First-principles data

A neutral V_N center in LiBaN (space group P42/mmc) (under nitrogen-rich conditions) was studied in r2SCAN, where its defect formation enthalpy ΔH_f equals 1.70 eV.
A neutral V_O center in Nd7ThRu8O24 (space group Pm) (under oxygen-rich conditions) was studied in r2SCAN, where its defect formation enthalpy ΔH_f equals 4.25 eV.
A neutral V_Si center in Si6C6H7 (space group Cm) (under silicon-rich conditions) was studied in r2SCAN, where its defect formation enthalpy ΔH_f equals 0.23 eV.
Within r2SCAN, a neutral O vacancy in IrOs2O6 (space group Pnnm) (O-rich) is found to have a defect formation enthalpy ΔH_f of 3.99 eV.
Within r2SCAN+rVV10, a neutral V_Se center in Y3InSe5 (space group P2/m) (under selenium-rich conditions) is found to have a defect formation enthalpy ΔH_f of 2.72 eV.
Within r2SCAN, a neutral V_Zr center in Ba2ZrNbO6 (space group P-3) (under zirconium-rich conditions) is found to have a defect formation enthalpy ΔH_f of 2.35 eV.
A neutral Hg vacancy in LiHg2GaTe4 (space group I-4) (Hg-rich) was studied in r2SCAN+rVV10, where its defect formation enthalpy ΔH_f equals 1.77 eV.
Within r2SCAN, a neutral V_In center in InHf4Sn2N3 (space group R-3m) (under indium-rich conditions) is found to have a defect formation enthalpy ΔH_f of 1.19 eV.